Compound  Space group  System  Method  Remark  Result
monoclinic CuSnSbSe3  P2_1/m, no. 11  (110) surface, film thickness 10.7 Å  hybrid DFT (HSE06)  -  theoretical minimum direct energy gap 1.337 eV
LaPtPdIn  P-6m2  (11-20) surface, 4.6 Å film  DFT (r2SCAN)  -  avg. NN distance rNN 2.764 Å; z_max − z_min of the slab's atomic positions 2.464 Å; minimum interatomic distance 2.722 Å
rhombohedral Hf2CSn  R3m, no. 160  neutral Hf-site vacancy (site 2 of 2), 28-site supercell, all Δμ = 0 relative to the elemental phases  DFT-PBEsol  -  formation enthalpy 4.29 eV
rhombohedral Pb2CdSnSe4  R3m, no. 160  (11-20) surface, film thickness 10.5 Å  vdW-DF-cx  -  valence band maximum below the vacuum level 4.85 eV
monoclinic Ti2W  P2_1/m, no. 11  (010) surface, film thickness 6.7 Å  N12  doubtful: it includes the strain energy of another functional's geometry  γ_surf 2.40 J m-2
trigonal TiCo2P2  P-3m1, no. 164  -  DFT-PBEsol  -  heat of formation -0.93 eV atom⁻¹
cubic PtZn7  Fm-3m, no. 225  Ni-for-Pt substitution, substitution level 1/4  PET-OMat-S (machine-learned potential)  -  substitutional energy 0.73 eV
Cd4Hg2Se5Te  Cm  neutral Se vacancy (site 3 of 5), 36-atom cell, from the pure elements  hybrid DFT (HSE06)  doubtful: it includes the strain energy of another functional's geometry  formation enthalpy 2.23 eV
trigonal Na2H6PtO6  P-3, no. 147  Sr-for-Na substitution, Sr doping level: 25%  DFT (LDA)  -  net magnetic moment of the simulation cell (spin only) 1 Bohr magnetons; largest on-site spin moment 0.455 Bohr magnetons
triclinic NiTeO2  P1, no. 1  -  rMS-RPBEl  -  largest on-site spin moment 1.361 Bohr magnetons
full-Heusler MnCo2Si  -  -  PBEsol+DMFT  -  largest long-lived d-shell local moment in the paramagnetic state 3.276 Bohr magnetons; largest equal-time local magnetic moment of any d shell 3.479 Bohr magnetons
TiNb4Ge3  I4/mcm  -  DFT-PBEsol  -  stiffness matrix element C33 310.1 GPa; stiffness matrix element C44 72.26 GPa; Poisson's ratio (Hill) 0.281; longitudinal wave speed cL in a polycrystal 6.172 km/s; polycrystalline transverse sound velocity 3.404 km/s; Debye temperature (elastic) 447.7 K
cubic Ir4Cu3O12  Im-3, no. 204  neutral Cu-site vacancy, periodic cell with 38 atoms  DFT (r2SCAN)  -  electronic DOS in a window of about ±0.4 eV centered on the Fermi energy 0.773 states/eV per atom
tetragonal strontium ferromolybdate  I4/m, no. 87  (100) surface, film thickness 5.5 Å  DFT (r2SCAN)  -  γ_surf 1.03 J m-2
MgMnBi2S4Br2  C2/m  P substituting for S (4-fold site), 1 in 12  SCAN0  not the ground state; doubtful  theoretical largest gap near EF 1.470 eV
SnAl4O7  Pmn21  Au substituting for Sn, 1 in 4  vdW-DF-cx  -  net magnetic moment of the simulation cell (spin only) 1 Bohr magnetons; largest on-site spin moment 0.433 Bohr magnetons
tetragonal BaY2O2  I4/mmm, no. 139  -  DFT (r2SCAN)  -  heat of formation -2.52 eV atom⁻¹
monoclinic Sr2Pd6Sn  C2/m, no. 12  -  hybrid DFT (HSE06)  -  electronic DOS in a window of about ±0.4 eV centered on the Fermi energy 0.252 states/eV per atom
rhombohedral copper chromium disulfide  R3m, no. 160  (11-20) surface, film thickness 3.5 Å  SCAN  -  largest on-site spin moment 3.102 Bohr magnetons
orthorhombic Y6Rh5Ga  Immm, no. 71  (001) surface, film thickness 7.2 Å  DFT-PBEsol  -  workfunction 3.60 eV
tetragonal FrLiWO4  I-4, no. 82  neutral Li-on-W antisite, periodic cell with 28 atoms  DFT (r2SCAN)  doubtful: the cell's symmetry or starting geometry may have kept it from a lower structure  net magnetic moment of the simulation cell (spin only) 5 Bohr magnetons; largest on-site spin moment 1.042 Bohr magnetons
hexagonal V2GaC  P6_3/mmc, no. 194  -  r2SCAN+SOC  doubtful: it includes the strain energy of another functional's geometry  heat of formation -0.62 eV atom⁻¹
monoclinic La4BiAsSe2  P2/m, no. 10  neutral Bi self-interstitial, periodic cell with 32 atoms  hybrid DFT (HSE06)  -  electronic DOS in a window of about ±0.4 eV centered on the Fermi energy 0.354 states/eV per atom
orthorhombic Sn2GeSi  I2_12_12_1, no. 24  P-for-Sn substitution (next to 2 Ge and 2 Sn), substitution level 1/16  BLYP  doubtful: it includes the strain energy of another functional's geometry  substitutional energy 0.31 eV
TiCu8  I4/mmm  (100) surface, 7.7 Å film  r2SCAN+D3(BJ)-ATM  -  γ_surf 2.00 J m-2
rhombohedral Y2Pt6Si  R-3m, no. 166  -  DFT (r2SCAN)  -  electronic DOS in a window of about ±0.2 eV centered on the Fermi energy 0.321 states/eV per atom
SrCaAuAg  F-43m  (110) surface, 7.9 Å film  hybrid DFT (HSE06)  doubtful: it includes the strain energy of another functional's geometry  γ_surf 0.51 J m-2
PtNiCuRu  Imm2  -  DFT (r2SCAN)  -  V/N 12.8 Å³ per atom
InGaAl2O6  R-3  -  DFT (r2SCAN)  -  theoretical largest gap near EF 3.952 eV; theoretical E_gap (HOMO-LUMO) 3.952 eV
cubic RuPdAs  F-43m, no. 216  (110) surface, film thickness 6.1 Å  DFT (LDA)  doubtful: it includes the strain energy of another functional's geometry  γ_surf 1.77 J m-2
orthorhombic KNa2P  Pmmn, no. 59  neutral F interstitial defect, 32-site supercell, all Δμ = 0 relative to the elemental phases  N12  doubtful: it includes the strain energy of another functional's geometry  formation enthalpy -4.35 eV
VFeSb  P63/mmc  (11-20) surface, 6.5 Å film  DFT (r2SCAN)  doubtful  electronic DOS in a window of about ±0.2 eV centered on the Fermi energy 0.820 states/eV per atom; electron spin polarization in an energy window around EF 5.70 %; largest on-site spin moment 3.013 Bohr magnetons